Computed values

DFT (r2SCAN) predicts that CsTlSnCl₆ (F4̄3m) (remark: doubtful) has a hole eff. mass (directional harmonic avg.) of 1.766 m_e.